Simulation summary

| crystal | space group | case | method | theoretical band gap [eV] |
|---|---|---|---|---|
| Rb₂SnBr₆ | Fm3̄m | on the lattice of Rb2SnI6 | PBE | 1.66 |